Computed values

Formula & Symmetry & Case & Method & Remark & Volume [Å3/atom] \\
\hline
Pb2TiSnO6 & Pmm2 & -1.2% biaxial strain in the (001) plane & SevenNet-0 (machine-learned potential) & doubtful: it relaxed to a cell whose proportions differ from the given one's by over 8% & 14.6 \\